cubic tripotassium bismuthide, P = 1.5 GPa by DFT (PBEsol) => conduction-band effective mass 0.08 m_0
ordered Ga$_{0.5}$Al$_{0.5}$N (R3m, rhombohedral), (0001) biaxial strain, ε = +0.8% by DFT (r2SCAN) => conduction-band effective mass 0.23 m_0
T2-MgAl2C2 (P-3m1), +0.8% biaxial strain in the (11-20) plane by SCAN => conduction-band effective mass 0.36 m_0
antifluorite dilithium telluride, -1.2% uniaxial deformation along [111] by GLLB-SC => conduction-band effective mass 0.36 m_0
SnHfO4 (Cmmm) by DFT (r2SCAN) => conduction-band effective mass 0.36 m_0
common salt, P = 4 GPa by PBE+D3(BJ) => conduction-band effective mass 0.38 m_0
antifluorite dirubidium selenide by PBEsol+D3+SOC => conduction-band effective mass 0.31 m_0
VCoSi (F-43m, cubic) by DFT (PBEsol) => conduction-band effective mass 0.33 m_0
CdSb$_2$O$_6$ (P-31m, trigonal), using the PbSb$_2$O$_6$ cell parameters by AM05 => conduction-band effective mass 0.18 m_0
ordered Mg$_{0.5}$Zn$_{0.5}$O (P-6m2, hexagonal) by PBEsol+U => conduction-band effective mass 0.28 m_0
burnt lime by DFT-LDA => conduction-band effective mass 0.55 m_0 [experimental value: CaO (phase not stated): electron mass = 0.68 m_e (700 to 800 K, polaron, Hall mobility)]
B1 magnesium selenide by DFT (r2SCAN) => conduction-band effective mass 0.30 m_0
ScInN2 (P4/mmm), 1 + 1 superlattice by DFT (PBE) => conduction-band effective mass 0.12 m_0
BeTe (F-43m) by DFT (PBE) => conduction-band effective mass 0.35 m_0
Sc2GaN3 (I4/mmm) by LDA (VWN) => conduction-band effective mass 0.24 m_0
ordered K$_{0.25}$Na$_{0.75}$I (Pm-3m, cubic) by DFT (PBE) => conduction-band effective mass 0.30 m_0
marcasite-type osmium diphosphide by WC => conduction-band effective mass 0.75 m_0
Cd2ZnSeTe2 (I-4m2) by DFT (PBEsol) => conduction-band effective mass 0.06 m_0
zinc-blende silver monoiodide by DFT (PBEsol) => conduction-band effective mass 0.15 m_0 [experimental value: AgI (phase not stated): electron mass = 0.53 m_e (weighted average over directions)]
cubic BAs (F-43m), -1.5% biaxial strain in the (001) plane by PBE+D4 => conduction-band effective mass 0.29 m_0
ordered Mg$_{0.5}$Cd$_{0.5}$Se (P3m1, trigonal) by mBJ => conduction-band effective mass 0.22 m_0
rock-salt CaS (Fm-3m), +1.2% uniaxial strain along [001] by GLLB-SC (remark: doubtful) => conduction-band effective mass 0.44 m_0
YScGaN3 (P3m1), -2.25% biaxial strain in the (0001) plane by rVV10 => conduction-band effective mass 0.36 m_0
disodium selenide (Fm-3m, cubic), using the Na$_2$S cell parameters by DFT (PBE) => conduction-band effective mass 0.24 m_0
cadmium(II) telluride by DFT (PBE) => conduction-band effective mass 0.06 m_0 [experimental value: electron mass = 0.11 m_e (298 K)]
wurtzite zinc telluride, P = 4.5 GPa by GLLB-SC => conduction-band effective mass 0.20 m_0 [experimental value: ZnTe (F-43m) at ambient pressure: electron mass = 0.124 m_e (conduction band edge)]
2H-SnS2 (P-3m1), -3% biaxial strain in the (0001) plane, other dimensions held by r²SCAN+D3(BJ) => conduction-band effective mass 0.40 m_0
TiCoBi (F-43m, cubic) by DFT-LDA => conduction-band effective mass 1.99 m_0
lithium fluoride, +1.5% uniaxial deformation along [001] by DFT (PBE) => conduction-band effective mass 0.81 m_0
BaCu$_2$Se$_2$ (I4/mmm, tetragonal), -1.5% biaxial strain in (001), no Poisson relaxation by DFT (r2SCAN) => conduction-band effective mass 0.24 m_0
ordered AlP$_{0.5}$As$_{0.5}$ (P-4m2, tetragonal), +2% biaxial strain in (001), no Poisson relaxation by DFT (PBEsol) => conduction-band effective mass 0.29 m_0
cubic aluminum monophosphide by DFT-LDA => conduction-band effective mass 0.31 m_0